Calculations on MnFe8 (I4/mmm) with PBEsol yield a net magnetic moment μ of 2.0 Bohr magnetons per atom. With vdW-DF3-opt2, we obtain for Cu2C3S3 (P-1) (remark: doubtful: it includes the strain energy of another functional's geometry) a formation energy from the elements of 0.0 eV/atom. With HSE06, we obtain for a neutral O vacancy (site 3 of 3) in LaBiRu2O6 (Imm2) (30-atom cell) a net magnetic moment of the simulation cell (spin only) of 6 Bohr magnetons and a maximum local spin moment of 0.973 Bohr magnetons. Calculations on the (110) Sc2RuIn surface (P4/mmm) (4.6 Å slab) with r2SCAN yield a mean nearest-neighbour distance of 2.746 Å, a slab thickness d between the centres of the outermost atoms of 2.336 Å and a separation of the closest pair of atoms of 2.620 Å.